hcp Cd (P63/mmc), (0001) surface, 16.9 Å film by DFT-PBEsol → work function Φ 4.01 eV; vs experimental value: Cd (P63/mmc): work function 4.22 eV (relatively uncertain, contact potential difference)
TiWTe3S, sheet by DFT-PBEsol (remark: doubtful) → work function Φ 4.93 eV
B27-TiB, (001)-oriented surface, 6.7 Å thick film by DFT-PBE → work function Φ 3.63 eV
NiAgIn3 (P3m1, #156), (11-20)-oriented surface, 7.0 Å thick film by r²SCAN+rVV10 → work function Φ 4.34 eV
MnFeTe2 (P-3m1, #164), (10-10)-oriented surface, 14.1 Å thick film by DFT-PBEsol → work function Φ 4.66 eV
Fe2Ni (Immm, #71), (010)-oriented surface, 8.4 Å thick film by DFT-r2SCAN → work function Φ 4.33 eV
WGeSi (I4mm, #107), (110)-oriented surface, 11.6 Å thick film by optB88-vdW → work function Φ 4.62 eV
HfTiSiGe (Pm, #6), (010)-oriented surface, 9.2 Å thick film by DFT-PBEsol → work function Φ 3.86 eV
CoCuAl2 (Pmc21), (010) surface, 5.1 Å film by vdW-DF-C09 → work function Φ 4.44 eV
CaAlSi, (11-20) film, about 10 Å thick (on the ordered crystal's own axes) by DFT-PBEsol → work function Φ 4.16 eV
MnFeNi (P3m1), (11-20) surface, 6.1 Å film by DFT-PBEsol (remark: doubtful) → work function Φ 4.54 eV
Y2Se3, neutral Y vacancy in a sheet, 35-atom cell by DFT-PBE (remark: doubtful) → work function Φ 6.49 eV